r²SCAN predicts that ordered Mg0.5Zn0.5SnO3 (R3, No. 146) has a magnetic moment of 0.0 μB per atom. r²SCAN predicts that Zr3Co2Pd (P4/mmm) has a computed band gap Eg of 0.0 eV. r²SCAN gives YIrP (P-6m2) a ΔHf of -1.3 eV atom⁻¹. HSE06 gives Be2CaN2 (P-3m1, No. 164) a computed smallest direct gap of 4.23 eV. r²SCAN predicts that Be2Cl6Mg (C2/m, No. 12) has an ε∞ of 2.81. r2SCAN, on the structure from r2SCAN+rVV10, of the electrons alone, at long wavelengths predicts that NaSnTeI (Pmm2) has an index of refraction computed with r²SCAN of 4.005 and a birefringence calculated with r²SCAN of 2.277. r²SCAN predicts that Al2Ca3Ge2 (Immm, No. 71) has an electron-phonon resistivity at 300 K of 49 uOhm cm. GGA-PBEsol predicts that K3LuSi2O6(OH)2 (P-1) has a ΔHf of -2.4 eV atom⁻¹. r²SCAN predicts that GaNbZn2 (I4/mmm, No. 139) has a ΔHf of -0.1 eV atom⁻¹. r²SCAN gives CsMnTe2 (I-4m2) a ρ_calc of 4.84 g/cc, a decomposition energy ΔEd (compound minus competing phases) of 155 meV atom⁻¹, a cohesive energy of 2.88 eV atom⁻¹ and a N(EF) of 0.40 per eV per atom. r2SCAN+rVV10 predicts that GeAsP (Pmc21) has a ΔHf of 0.0 eV atom⁻¹. HSE06 predicts that KNaPdTe2 (Cmc21, No. 36) has a computed smallest direct gap of 1.82 eV. r²SCAN predicts that ZnGa2SiN4 (Pmn21) has a ΔHf of -0.8 eV atom⁻¹. r²SCAN gives Cu2O16P2Th9 (R-3m, No. 166) a ΔHf of -3.6 eV atom⁻¹. r2SCAN+rVV10 predicts that Ca3O2 (P-3m1) has a ρ_calc of 2.82 g/cc, a decomposition energy ΔEd (compound minus competing phases) of 121 meV atom⁻¹, a cohesive energy of 4.97 eV atom⁻¹ and a N(EF) of 0.21 per eV per atom. r2SCAN+rVV10, averaged at 300 K predicts that CaSe2Tl2 (R-3m, No. 166) has an avg. mh* of 0.30 m₀. rev-vdW-DF2 predicts that ordered In0.5Ga0.5Se (Cm, No. 8) has a computed band gap Eg of 0.7 eV. r²SCAN gives chalcopyrite silver indium disulfide (I-42d, No. 122) a ΔHf of -0.6 eV atom⁻¹. r2SCAN+rVV10 gives CCl2Ti2 MXene a V/N of 15 Å3/atom. the learned potential PET-OMATPES, at its own relaxed structure and not DFT's gives UMo25Be (R3m) a V0 (MLIP-relaxed structure) of 15.70 Å3/atom, a MLFF-predicted E_form after MLFF relaxation of 0.076 eV atom⁻¹ and a MLIP energy above competing phases (MLIP-relaxed structures) of 95 meV atom⁻¹. r2SCAN+rVV10 predicts that F24In7Ta4 (P-1, No. 2) (no spin) has a ΔHf of -2.8 eV atom⁻¹. r²SCAN predicts that sodium tetrathioarsenate (Pmn21, No. 31) has a magnetic moment of 0.0 μB per atom. QSGW predicts that Mo2O8Te (P-3m1, No. 164) has a computed band gap Eg of 4.7 eV. PBEsol, fully quasi-harmonic gives ZnAl3Sb4 (P-43m) a mean linear thermal expansion coefficient at room temperature (full QHA, PBEsol) of 4.5 10⁻⁶/K.